Simulation summary

- gaseous GaC9H23N2O in the saturated vapor over solid Ga2(C7H17N2O)2(Me)4 (C7H17N2O has SMILES CN(C)CC([O-])CN(C)C), molecular crystal, space group P-1, Z = 1 per primitive cell, hypothetical packing taken from the In analogue, ordered model of a disordered crystal: rev-vdW-DF2 (remark: this method missed its lab check on differences between like compounds; melting and decomposition are ignored; this method overstates metal-organics' vapor pressures, on average over tenfold; this functional's sublimation energies depend on the pseudopotentials) mole fraction (at the temperature where the vapor pressure is 1 Torr) 1